Calculated properties

Compound	Theory	Remark	Vacancy-mediated migration barrier of substitutional Ga on Ru sites, as an Ga–vacancy pair [eV]
Ga diffusion in bulk hcp Ru	r2SCAN	this method missed its lab check	2.16